Simulation summary

CdBeO2 (I-42d), T = 300 K | DFT-r2SCAN | grain-interior phonon thermal conductivity parallel to a at 100 nm grain size 5.4 W/(m K) | κ_L along b in a single 100 nm grain 5.4 W/(m K) | c-axis lattice thermal conductivity of a single 100 nm grain 4.6 W/(m K)
Na2S5 (Pnma) | DFT-HSE06 | electronic dielectric constant 3.77 | refraction index 1.94 | optical birefringence 0.198 | normal-incidence reflectance below the band gap 0.102 | electronic polarisability 18.6 Å³ per formula unit
KHo(CO3)2 (C2/c) | DFT-r2SCAN | mean K on-site force constant 42 N/m | mean Ho on-site force constant 238 N/m | mean C on-site force constant 907 N/m | mean O on-site force constant 397 N/m
MgCdTe2 (P3m1), electrons | r2SCAN+SOC | thermopower S with 1e+18 carriers/cm³ at 300 K -508 uV/K | thermopower S with 1e+19 carriers/cm³ at 300 K -313 uV/K | thermopower S with 1e+20 carriers/cm³ at 300 K -134 uV/K | thermopower S with 1e+21 carriers/cm³ at 300 K -30 uV/K